First-principles data

With HSE06 + spin-orbit coupling, we obtain for hole transport in monoclinic Ba2ZnO3 (C2/c) (remark: The holes are so heavy that they may hop rather than move in bands, which the calculation assumes) a Seebeck coefficient at 600 K and a carrier concentration of 1e+18 cm⁻³ of 833 uV/K, a Seebeck coefficient at 600 K and a carrier concentration of 1e+19 cm⁻³ of 634 uV/K, a Seebeck coefficient at 600 K and a carrier concentration of 1e+20 cm⁻³ of 436 uV/K and a Seebeck coefficient at 600 K and a carrier concentration of 1e+21 cm⁻³ of 241 uV/K.